With PET-OMat corrected by r2SCAN+U, we obtain for Sr12Zn2Co6O25 (C2/m) a spread in axial thermal expansivity (largest minus smallest) from 300 to 1200 K, by molecular dynamics with an interatomic potential corrected by density functional theory of 4.2 ppm/K and a magnitude of the mean CLTE, 300 K to 1200 K of 20.2 ppm/K.